First-principles data

PBE0-D3(BJ)/SMD//B3LYP-D4 predicts that the wet-etch step in which aqueous F⁻ breaks the Sn-O bond of the SnO₂ cluster model Sn(OH)₃-OSn(OH)₃ (no further explicit waters, etchant at 1 mol/L, a path on which the metal first binds the new group) (remark: this method missed its lab check; the metal has fewer neighbors than in many solids, so may react far more easily than its film; the metal may hold too few waters; with so few waters the separated reactants lie too high, so the etchant seems too reactive; ωB97M-V's barriers on metals are below measured ones; forms with a further bridge, which can be much lower, were left out) has a ΔG‡ at 25 °C (maximum rise in G from the reactants or any prior minimum) of 101.2 kJ/mol and a log10 of the Eyring rate constant per bond (s⁻¹) at 25 °C and 1 M etchant of -4.9. ωB97X-D3(BJ) gives gaseous WMe4⁻ (doublet, anion of: tetramethyltungsten) a net Hirshfeld charge on the W atom of 0.23 e, a stockholder (Hirshfeld) charge on each methyl ligand of -0.31 e, an unpaired spin population on tungsten from Hirshfeld analysis of 0.82 and a Hirshfeld Nα − Nβ for each methyl ligand of 0.04. LAK on r2SCAN geometries predicts that an In atom (bonded to 6 O; to 5 O without the defect; 2.79 Å from the defect) at interstitial H (charge -1; as a hydroxyl; nearest metals Zn at 2.3 Å, In at 2.6 Å, Ga at 2.7 Å, In at 2.8 Å and Ga at 2.8 Å) in amorphous mixed oxide of indium, gallium and zinc in the atomic proportions 1:1:4 (remark: such values missed their lab check, which had only other elements; a learned potential made the glass; it may ionize in a larger cell; metals trap two of the electrons, and in HSE06 such forms are almost never as stable as charge +1) has a QCC C_Q for In-115 of -290 MHz. DD-PBE0 on r2SCAN+rVV10 geometries gives rutile TiO₂ with 2 Ti replaced by Al and 2 by Sb in a supercell of 8 formula units (lowest arrangement found, stress-free, space group Cmmm) (remark: not checked against measurements) a computed VBM–CBM gap of 3.35 eV. ωB97X-D3(BJ) gives gaseous ReF6⁻ (triplet, anion of: rhenium hexafluoride) a zero-point energy of 0.350 eV, a lowest harmonic wavenumber ν̃_min of 139 cm-1 and a highest harmonic vibrational frequency of 700 cm-1. optB88-vdW on rev-vdW-DF2 geometries predicts that an ordered monolayer of the phosphonic acid C12H11O3P (R-PO(OH)2 → RPO3H* + H*, R = biphenyl-4-yl, H* on a surface anion) on bare m-HfO₂(001) surface (packing density 3.79 molecules/nm², 2 per supercell) (remark: not checked against measurements; includes a rearrangement of the surface) has a monolayer formation energy per molecule from the uncoated substrate and the vapor (negative values favorable) of -4.45 eV. HSE predicts that an O vacancy near the interface of amorphous HfO2 on amorphous InGaZnO4 (2.0 Å into the amorphous InGaZnO4 from interface 2, total charge +2, reaction: H in the O vacancy + H on a nearby anion → the vacancy + H2) (remark: one path at one site in one model; an end point may not be fully relaxed; may include a change elsewhere in the stack; a higher saddle may be missing; the path dips below its start; not checked against measurements) has a forward energy barrier of 1.22 eV. PBEsol on rescaled r2SCAN geometries predicts that H bound to a monovacancy in gold (space group Fm3̄m) (remark: not checked against measurements) has a log₁₀ cv for 50% H trapping at 100 °C (cv in vacancies per host atom) of -5.0, a log₁₀ cv for 50% H trapping at 400 °C (cv in vacancies per host atom) of -2.8 and a log₁₀ cv for 50% H trapping at 800 °C (cv in vacancies per host atom) of -1.7. one-shot HSE06 on r2SCAN+rVV10 orbitals and geometries predicts that a free-standing (100) film of 6 cation layers cut from antipolar orthorhombic (Pbca) Hf0.5Zr0.5O2 (indexed on a 10.0 × 5.2 × 5.1 Å cell, Hf and Zr in alternate planes, with 2 × (O replaced by 2 F) on each face per 27 Å² cell) (remark: not checked against measurements) has a surface formation energy (mean of both faces, relative to the crystal and free HF and H2O at 0 K) of -1.00 J/m^2, an E_form referenced to monoclinic P21/c bulk and free molecular HF and H₂O at 0 K of -220.0 meV per cation, an energy of the parent bulk crystal relative to the bulk monoclinic (P21/c) phase of 54.8 meV per cation, an energy of the exchange reaction between the bare film and HF, evolving H₂O, per O replaced by 2 F (negative if exothermic) of -2.354 eV and an IE shift vs. bare film (from bulk Ev, avg. of both faces) of 0.13 eV. transition-state theory on r2SCAN+rVV10 predicts that H2 adsorbed on a full inhibitor layer of (dimethylamino)trimethylsilane (bound by SiMe3(NMe2) → SiC5H14N* + ½ H2; 1.8 per nm²) on bare Pt(111) surface (in-plane cell area 1.67 nm², pressure of the gas 10 Pa) (remark: this method missed its lab check on layers' densities and losses) has a common logarithm of the fraction of sites occupied by the intact molecule at equilibrium at 250 °C, disregarding reactions of -8.8. RPBE//rev-vdW-DF2 gives atomic Ir adsorbed on Ir(211) precovered with 5.5 H per nm² (1.09 nm² cell) (remark: the same calculation in rev-vdW-DF2 missed its lab check on clean surfaces) a formation energy relative to Ir(s) of 1.03 eV and an adsorption energy relative to that on the clean surface (positive = destabilized) of 0.56 eV. r2SCAN+rVV10 gives pseudomorphic Rh/Cu(110) (remark: this method missed its lab check on wetting) an energy change per atom on transferring metal from its unstrained bulk to monolayer 1 (negative when it wets) of 0.60 eV, a formation energy per atom of monolayer 2 relative to the unstrained bulk metal of 0.14 eV, a formation energy per atom of monolayer 3 relative to the unstrained bulk metal of 0.26 eV, a formation energy of the first monolayer per unit area, from the bulk metal and the bare substrate of 1.08 J/m^2, an average energy per atom to desorb the whole first monolayer as free atoms of 5.18 eV and a subsurface burial energy of the first monolayer, per atom (negative if burial is favored) of -0.37 eV. r2SCAN+rVV10 predicts that a free-standing (001) film of 6 cation layers cut from polar orthorhombic (Pca21) Hf0.5Zr0.5O2 (polar axis c, Hf and Zr in alternate planes, 1×2 cell, with 2 × (OH⁻ added on the positive face and H⁺ added on the negative face), doped with 1 Ge for Hf per 53 Å² cell, dopants in the outermost cation layer at the polarization's positive face) (remark: not checked against measurements) has a ⟨ECoN⟩ of Ge of 4.7, an avg. bond length (Ge) of 1.846 angstrom, an average Bader charge of Ge of 2.43 e and a mean Δ(bond vector) far from dopants of 0.00 angstrom. LAK ΔSCF on r2SCAN geometries predicts that an O atom (of a hydroxyl; neighbours Zn at 2.08 Å (which has 4 O), Ga at 2.13 Å (5 O), In at 2.18 Å (5 O); H at 0.974 Å; 0.97 Å from the defect) at interstitial H (charge +1; as a hydroxyl; nearest metals Zn at 2.5 Å, Ga at 2.5 Å, In at 2.6 Å, In at 3.4 Å and In at 3.4 Å) in InGaZnO₄ with an amorphous structure (remark: a learned potential made the glass; without the cell's charged background, about 0.2 eV higher per unit of positive charge) has an EB(O 1s) − ⟨EB(O 1s, defect-free film)⟩ of 1.63 eV. B2GP-PLYP-D3(BJ)//ωB97X-D3(BJ) gives the gas-phase dissociative electron attachment e⁻ + AsCl2(OtBu) → AsCl(OtBu) + Cl⁻ (remark: not checked against measurements) a thermochemical reaction threshold ΔE(0 K) of -0.24 eV. PBE0-D3(BJ)/SMD//B3LYP-D4 predicts that the aqueous cleavage of the Ge-F bond of [GeF4-F]⁻ by water (helped by HF) (3 further explicit waters, etchant at 1 mol/L, associative path) (remark: this method missed its lab check) has a ΔG‡ at 25 °C (maximum rise in G from the reactants or any prior minimum) of 56.6 kJ/mol and a log10 of the Eyring rate constant per bond (s⁻¹) at 25 °C and 1 M etchant of 2.9. r²SCAN predicts that the substitutional-interstitial Zr-C pair (Zr on the Cu site) in copper (space group Fm3̄m) (108-atom host supercell) has a Zr–C separation in the most stable configuration found of 2.10 angstrom. r2SCAN+rVV10 gives a Cl atom (in C2H6ClSi; bonded to Si; accepting an H bond from N) of the adsorbed product of the step N-H* + SiMe3Cl → N-SiMe2Cl* + CH4 on β-Si₃N₄(0001) (6.0 NH₂/nm², 6.0 NH/nm²) (surface coverage 0.67 nm⁻²) (remark: the product may have lower forms) an interatomic distance between bonded Cl and Si atoms of 2.11 angstrom, a H···A hydrogen-bond length (accepted from N) of 2.55 angstrom and a height h above the top non-H atom of the adsorbate-free slab of 2.3 angstrom. LAK on r2SCAN geometries gives Si-doped GaN (P63mc, 6.25% of Ga sites substituted, 2.7×10²¹ cm⁻³) (regularly spaced neutral dopants, constrained to the pristine r2SCAN cell, no SO coupling) (remark: the same calculation in HSE06 missed its lab check) an electron Drude effective mass of 0.645 m0 and an unscreened plasma frequency of 2.42 eV. RPBE//r2SCAN+rVV10 gives the etch reaction YF3(s) + Hhfac(g) → YF2(hfac)(g) + HF(g) of YF₃ bulk phase (space group Pnma) (remark: only r2SCAN+rVV10 has a lab check's verdict) an overall reaction energy, normalized per atom removed of 2.02 eV. r2SCAN+rVV10 predicts that InP(110) + 10.9 H/nm² (adsorbed on the bare surface) (simulation cell with a 1.47 nm² cross-section parallel to the surface) (remark: a rebuilt layer, which a real surface needn't reach) has an average Bader charge before modification on lifted surface In bonded to 2 added H of 0.87 e, a mean Bader charge after the modification, lifted surface In bonded to 2 H of the added atoms of 1.04 e, a mean bond length before surface treatment for the retained back bonds to phosphorus of a lifted surface indium atom binding 2 added H of 2.509 angstrom and a ⟨d(In–P)⟩ after modification (unbroken back bonds, lifted surface In bound to 2 added H) of 2.631 angstrom. HSE06 on r2SCAN geometries predicts that an O atom (bonded to 3 Zn; 3.86 Å from the defect) at an O vacancy (charge +2; the missing O was bonded to 4 Zn; nearest metals Zn at 1.9 Å, Zn at 2.4 Å, Zn at 2.7 Å, Zn at 2.8 Å and Ga at 3.1 Å) in amorphous ternary oxide containing gallium and zinc in a mole ratio of 1 to 5 (remark: such values missed their lab check; a learned potential made the glass; includes a lasting rearrangement of the glass) has a ¹⁷O quadrupolar coupling constant C_Q of 5.01 MHz. PW6B95-D3(BJ)//ωB97X-D3(BJ) predicts that a gas-phase intermediate on the protolysis route from IrF₆ + HI to IrF₅I + HF (quartet, whose only reacting bonds are the old Ir-F and the new H-F) (remark: not checked against measurements; strong spin-orbit coupling is left out) has a H_rel (298 K, separated reactants as zero) of -54.8 kJ/mol. HSE06 on r2SCAN geometries gives an O atom (bonded to 3 In at 2.05 to 2.17 Å) in amorphous mixed oxide of indium, gallium and zinc in the atomic proportions 2:1:1 (quenched structure 2, no defects) (remark: such values missed their lab check; a learned potential made the glass) a ¹⁷O quadrupolar coupling constant C_Q of -2.43 MHz. transition-state theory on HSE06-D3(BJ)//r2SCAN+rVV10 predicts that the reaction Ru(cymene)(chd) → Ru(cymene)* + chd (Ru(cymene)(chd) = (1,3-cyclohexadiene)(p-cymene)ruthenium) on H-passivated Si(100)-2×1 with each dimer atom bonded to one H (in-plane cell area 1.18 nm², pressure of the gas 10 Pa) (remark: r2SCAN+rVV10 missed its lab check on sticking probabilities; a lower path may exist; crowded by its periodic images; the adsorbed product is no minimum) has a log10 of net reaction events per site per second at 150 °C, disregarding competing reactions of -10.4, a log10 of net reaction events per site per second at 250 °C, disregarding competing reactions of -8.7, a log10 of net reaction events per site per second at 350 °C, disregarding competing reactions of -7.5 and a log10 of net reaction events per site per second at 450 °C, disregarding competing reactions of -6.6. ωB97M-V//r2SCAN+rVV10 predicts that tris(dimethylamino)silane adsorbed on methylated a-SiO₂ (SiOCH model) with 2.8 Si-CH₃ and 1.4 OH per nm² (cell footprint 1.45 nm²) (remark: not checked against measurements; one patch of a glass that a learned potential made; the slab may have a lower form) has an adsorption energy of the intact molecule, negative when bound of -0.87 eV. r2SCAN+rVV10 predicts that polar orthorhombic (Pca21) ZrO2 with Sb on 12.5% of the cation sites and compensating vacancies on 3.12% of the O sites (stress-free, one quasi-random Zr28Sb4O62 cell, uniform polarization reversal through the tetragonal structure) (remark: not checked against measurements) has an energy difference between the reversed and initial states at fixed dopant positions of 25.7 meV per formula unit and a spontaneous polarization Ps (half the switched charge along c) of 36.2 μC/cm². transition-state theory on optB88-vdW//r2SCAN+rVV10 predicts that the reaction [C6H17NSi2]H* + Ru(EtCp)2 → [C6H17NSi2]Ru(EtCp)* + EtCpH (Ru(EtCp)2 = bis(ethylcyclopentadienyl)ruthenium) at a full inhibitor layer of hexamethyldisilazane (bound by SiMe3(NHSiMe3) → Si2C6H18N* + ½ H2; 1.9 per nm²), less one molecule per cell, on bare Ru(0001) (1.57 nm² cell, gas at 10 Pa) (remark: not checked against measurements; other bonds change too; the product can fall back, so it assumes a further step that takes 1 s; with estimated vibrations) has a log10 of net reaction events per site per second at 150 °C, disregarding competing reactions of -21.2, a log10 of net reaction events per site per second at 250 °C, disregarding competing reactions of -17.6 and a log10 of net reaction events per site per second at 350 °C, disregarding competing reactions of -14.6. scalar-relativistic r2SCAN predicts that a two-atom system of uncharged Se and Ba in free space (lowest-lying state found, taken as positive with the positive pole at Ba) has a μ(R = 2.2 Å) of 7.08 D and a μ(R = 2.4 Å) of 8.94 D. CCSD(T)//ωB97X-D3(BJ) predicts that the gas-phase dissociative electron attachment e⁻ + HfCl(NH3) → Hf(NH3) + Cl⁻ (remark: not checked against measurements) has a thermochemical reaction threshold ΔE(0 K) of 2.07 eV. ωB97X-D3(BJ) gives the gas-phase silylation MoOF4 + Si2H6 → MoO(SiH3)F3 + SiH3F a distance between the Mo and F atoms of the reacting bond in the first reactant of 1.84 angstrom, a BO_Mayer(Mo–F) of the reacting bond in reactant 1 of 0.90, a Hirshfeld partial charge on the Mo atom of the first reactant of 1.13 e, a bond length r(Si–Si) for the reacting bond of reactant 2 of 2.33 angstrom, a Mayer bond order (MBO) of the second reactant's reacting Si–Si bond of 0.95 and a q_Hirshfeld(Si) at the reaction site in reactant 2 of 0.2 e. HSE06 on r2SCAN+rVV10 geometries gives wurtzite ZnO co-doped with Li (8.33% of cation sites) and In (8.33% of cation sites) (σ = 0, Zn₄₀Li₄In₄O₄₈ SQS (one configuration), lowest path found for P reversal of 48 f.u., no constraint on the path) a computed VBM–CBM gap (at the transition state) of 2.21 eV.